{"formula": "InAl3As4", "sg": "P-43m", "case": "Y on In's site, an ordered alloy, in the growth that favours it most, with chemical potentials relative to the elements of -2.86 eV for Y and 0 eV for In", "xc": "r2SCAN with HSE06 band edges", "remark": "not checked against measurements", "formation energy (charge 0, Fermi level at VBM) [eV]": 2.03, "energy of defect formation with the Fermi level at the gap centre [eV]": 2.03}
{"formula": "β-trisilicon tetranitride", "case": "Ge-P pair (GeSi–PSi), total magnetic moment 1 μB for q = 0 and 0 μB for q = -1, metastable configuration at q = -1", "xc": "DD-r2SCAN", "remark": "one charge is never the lowest (negative U); such values missed their lab check", "E_rel (q = 0, from the q = -1 geometry) [eV]": 1.76, "Huang–Rhys factor S for relaxation in charge state 0 from the geometry of charge state -1": 42, "effective mode energy in charge state 0, one-dimensional 0/-1 configuration coordinate [meV]": 39, "E_rel (q = -1, from the q = 0 geometry) [eV]": 1.38, "Huang–Rhys factor S for relaxation in charge state -1 from the geometry of charge state 0": 32, "effective mode energy in charge state -1, one-dimensional 0/-1 configuration coordinate [meV]": 38}
{"formula": "sapphire (aluminum(III) oxide)", "case": "C-Cl pair (CO–ClO), minimum-energy configuration at every charge state", "xc": "DFT-HSE06", "remark": "the supercell may bias an open shell's anisotropy; not checked against measurements", "biaxial strain coefficient of the formation energy, (001) plane, tensile strain positive, charge state q = 0 [meV/%]": -445, "minimum ∂E_form/∂ε over orientations, uniaxial tension along [100] with lateral relaxation, charge state 0 [meV/%]": -167, "strain derivative of the defect formation energy for uniaxial stress along [100] (tensile strain positive), charge state 0, maximum over defect orientations [meV/%]": -143}
{"formula": "amorphous In-Ga-Zn oxide (In:Ga:Zn = 10:1:1)", "case": "O atom (bonded to 3 In; 3.56 Å from the defect) at an O vacancy with one H 3.6 Å away (charge -1; as H on metal; the missing O was bonded to 3 In and 1 Zn; the metals nearest to the vacant site are In at 1.7 Å, In at 2.0 Å, In at 2.3 Å, In at 3.5 Å and In at 3.9 Å)", "xc": "DFT-r2SCAN", "remark": "not checked against measurements; a learned potential made the glass; it may ionize in a larger cell; metals trap two of the electrons, and in HSE06 such forms are almost never as stable as charge +1; without the cell's charged background, about 0.2 eV higher per unit of positive charge; with the core hole its sign may differ", "initial-state chemical shift of the O 1s binding energy from its mean in the defect-free film [eV]": -0.62, "defect-induced initial-state shift in the O 1s binding energy of the same atom [eV]": 0.05}